Calculated properties

B1 Ga1 N1 P1 in P3m1, pressure: 8 GPa by TASK -> calculated band gap 1.14 eV
In2GaAlSb2P2 in P1 by LDA -> calculated band gap 0.39 eV